{"formula": "AlN", "case": "beryllium-germanium pair (Be_Al–Ge_Al), charge 0, atom: N with 1 Ge at 1.86 Å, 2 Al at 1.90 Å and 1 Be at 1.92 Å, 1.9 Å from the defect", "xc": "HSE06 ΔSCF on r2SCAN geometries", "remark": "such values missed their lab check", "N 1s binding energy shift with respect to the pristine bulk [eV]": 0.29}
{"formula": "(101) surface of α-cristobalite SiO2 with a single-silanol density of 4.9 nm⁻²", "case": "N atom (in C12H30HfN3; bonded to 2 C and Hf; one of 3 alike) of the adsorbed product of the step O-H* + Hf(NEt2)4 → O-Hf(NEt2)3* + HNEt2, coverage 0.61 per nm²", "xc": "HSE06 ΔSCF on r2SCAN+rVV10 geometries", "remark": "not checked against measurements; the product may have lower forms", "ΔEB(N 1s) vs. N bonded to 2 C and Hf in gas-phase Hf[N(C2H5)2]4 [eV]": 0.19}